Compound  Case  Theory  Remark  Stable charge state across the a-InGaZnO4 band gap [e]
an O vacancy with added H and F near the interface of amorphous SiO2 on amorphous InGaZnO4  5.6 Å into the amorphous SiO2 from interface 1  TASK  one site in one model; shallow levels aren't counted  2